First-principles data

PBEsol on HSE06 geometries run on wurtzite zinc oxide (space group P63mc, #186), copper–magnesium complex (Cu_Zn–Mg_Zn), charge 0, spin 1/2, about C1 symmetry, nucleus: Zn with 4 O at 1.96 to 1.99 Å, 3.17 Å from the atom with the most spin (remark: the isotropic part lacks core polarization) finished: isotropic ⁶⁷Zn hyperfine coupling a = -2.81 MHz, axial ⁶⁷Zn hyperfine coupling b (A∥ = a + 2b) = -0.39 MHz